r2SCAN+rVV10 gives TlHgICl2 (P2_1/m) an average QTAIM charge of Tl of 0.71 e, an average QTAIM charge of Hg of 0.72 e, an average QTAIM charge of I of -0.26 e and an average QTAIM charge of Cl of -0.58 e.
r2SCAN meta-GGA gives Sr2AuSn (P4/mmm) an average QTAIM charge of Sr of 1.34 e, an average QTAIM charge of Au of -1.34 e and an average QTAIM charge of Sn of -1.33 e.
r2SCAN+U predicts that Li2AgPuCl8 (P-1) has an average QTAIM charge of Li of 0.92 e, an average QTAIM charge of Ag of 0.84 e, an average QTAIM charge of Pu of 2.30 e and an average QTAIM charge of Cl of -0.62 e.
r2SCAN meta-GGA gives Li4Np3VSe8 (R-3m) an average QTAIM charge of Li of 0.91 e, an average QTAIM charge of Np of 1.80 e, an average QTAIM charge of V of 1.28 e and an average QTAIM charge of Se of -1.29 e.
r2SCAN meta-GGA gives TiZn13 (C2/m) an average QTAIM charge of Ti of 1.16 e and an average QTAIM charge of Zn of -0.09 e.
r2SCAN meta-GGA predicts that Mo2SbSe2 (P2_1/m) has an average QTAIM charge of Mo of 0.77 e, an average QTAIM charge of Sb of -0.37 e and an average QTAIM charge of Se of -0.59 e.
r2SCAN+rVV10 predicts that C11H9BrN4S (Pc) has an average QTAIM charge of C of 0.21 e, an average QTAIM charge of H of 0.08 e, an average QTAIM charge of N of -0.81 e, an average QTAIM charge of S of 0.27 e and an average QTAIM charge of Br of -0.10 e.
r2SCAN meta-GGA predicts that BaNb2O4 (Pbcm) has an average QTAIM charge of Ba of 1.56 e, an average QTAIM charge of Nb of 1.82 e and an average QTAIM charge of O of -1.30 e.
r2SCAN meta-GGA predicts that Ca3Zn9Ga2 (Immm) has an average QTAIM charge of Ca of 1.36 e, an average QTAIM charge of Zn of -0.37 e and an average QTAIM charge of Ga of -0.37 e.
r2SCAN meta-GGA gives VNi4Ge (C2/m) an average QTAIM charge of V of 1.11 e, an average QTAIM charge of Ni of -0.27 e and an average QTAIM charge of Ge of -0.02 e.
r2SCAN meta-GGA predicts that TiTaW14 (Cmmm) has an average QTAIM charge of Ti of 1.29 e, an average QTAIM charge of Ta of 0.73 e and an average QTAIM charge of W of -0.14 e.
r2SCAN meta-GGA predicts that Eu2P3O10 (Cm) has an average QTAIM charge of Eu of 2.02 e, an average QTAIM charge of P of 3.87 e and an average QTAIM charge of O of -1.56 e.
r2SCAN meta-GGA predicts that MgRh5 (Cmmm) has an average QTAIM charge of Mg of 1.61 e and an average QTAIM charge of Rh of -0.32 e.
r2SCAN meta-GGA predicts that Th2TiN4 (Cmce) has an average QTAIM charge of Th of 2.43 e, an average QTAIM charge of Ti of 2.07 e and an average QTAIM charge of N of -1.73 e.
r2SCAN meta-GGA predicts that Pt2HfSn (Cmcm) has an average QTAIM charge of Pt of -1.29 e, an average QTAIM charge of Hf of 1.94 e and an average QTAIM charge of Sn of 0.64 e.
r2SCAN meta-GGA gives Hf8Rh3Ag (P4/mmm) an average QTAIM charge of Hf of 0.82 e, an average QTAIM charge of Rh of -1.64 e and an average QTAIM charge of Ag of -1.15 e.
r2SCAN meta-GGA gives La4Au2O (Cmce) an average QTAIM charge of La of 1.39 e, an average QTAIM charge of Au of -2.06 e and an average QTAIM charge of O of -1.45 e.
r2SCAN+rVV10 predicts that C14H23NOSi (P-1) has an average QTAIM charge of N of -1.29 e, an average QTAIM charge of H of 0.01 e, an average QTAIM charge of Si of 3.03 e, an average QTAIM charge of C of -0.05 e and an average QTAIM charge of O of -1.40 e.
r2SCAN meta-GGA predicts that V2FeRh (P4/mmm) has an average QTAIM charge of V of 0.95 e, an average QTAIM charge of Fe of -0.73 e and an average QTAIM charge of Rh of -1.17 e.
r2SCAN meta-GGA gives Sc4Rh (I4/m) an average QTAIM charge of Sc of 0.74 e and an average QTAIM charge of Rh of -2.95 e.
r2SCAN meta-GGA predicts that K2SbB3O8 (P2_1/c) has an average QTAIM charge of K of 0.88 e, an average QTAIM charge of Sb of 3.15 e, an average QTAIM charge of B of 2.43 e and an average QTAIM charge of O of -1.52 e.
r2SCAN meta-GGA predicts that BaUO4 (Pbcm) has an average QTAIM charge of Ba of 1.64 e, an average QTAIM charge of U of 2.99 e and an average QTAIM charge of O of -1.16 e.
r2SCAN meta-GGA gives Ca2InBiN (P4/mmm) an average QTAIM charge of Ca of 1.41 e, an average QTAIM charge of In of 0.47 e, an average QTAIM charge of Bi of -1.56 e and an average QTAIM charge of N of -1.73 e.
r2SCAN+rVV10 gives CH5ClNO3PZn (P2_1/c) an average QTAIM charge of N of -1.13 e, an average QTAIM charge of H of 0.34 e, an average QTAIM charge of Zn of 1.35 e, an average QTAIM charge of C of -0.35 e, an average QTAIM charge of P of 3.70 e and an average QTAIM charge of O of -1.52 e.